Calculated properties

ScAl₃Ir₂CoNi [Cm, monoclinic] by SevenNet-0 (machine-learned potential) (remark: doubtful) → V/N 14 A^3/atom
Rb₂PtBr₂I₄ [I4/mmm, tetragonal], neutral Rbᵢ, 36 atoms per supercell, pure elements as reference by PET-OMat-S (machine-learned potential) → defect formation enthalpy ΔHf -0.9 eV
(010) SrNiF₄ surface [Cmc2₁, orthorhombic], slab thickness = 21.5 Å by HISS (remark: not the ground state) → ionisation energy 8.6 eV
EuPd₃, thin film exposing the (111) face, thickness ≈ 7 Å, La substituted for the outermost Eu by PBEsol → theoretical energy band gap 0.0 eV
FeCoP₄ [P2/m, monoclinic], B_P (next to 2 Co, 1 Fe and 1 P), substitution level 1/16 by r2SCAN → substitution energy E_sub 2.0 eV
Au2InSn3 [P-6m2], neutral In-on-Au antisite (next to 1 Au, 1 In and 6 Sn), 36-atom cell, from the pure elements by HSE06 (remark: doubtful: it includes the strain energy of another functional's geometry) → defect formation enthalpy ΔHf 0.5 eV
Mg4Y3Cu2, (001) film, about 8 Å thick (on the ordered crystal's own axes) by WC → electronic DOS in a window of about ±0.2 eV centered on the Fermi energy 0.792 states/eV per atom
(010) NbCoP surface [Pnma, orthorhombic], slab thickness = 3.6 Å by HISS → theoretical energy band gap 0.0 eV